{"compound": "Sr2CaUN4", "space_group": "P2/m", "method": "r2SCAN shifted to the HSE06 gap", "long-wavelength refractive index": 2.49, "high-frequency dielectric constant": 6.20, "index of refraction at 589 nm": 2.72, "optical anisotropy Δn in the long-wavelength limit": 0.182, "birefringence Δn at 589 nm": 0.209, "lowest photon energy with direct absorption coefficient α_dir ≥ 1 μm⁻¹ [eV]": 2.54}
{"compound": "K2NaNpCl6", "space_group": "P21/c", "method": "r2SCAN+rVV10 shifted to the HSE06 gap", "long-wavelength refractive index": 1.63, "high-frequency dielectric constant": 2.67, "index of refraction at 589 nm": 1.65, "optical anisotropy Δn in the long-wavelength limit": 0.016, "birefringence Δn at 589 nm": 0.019, "Abbe value": 45}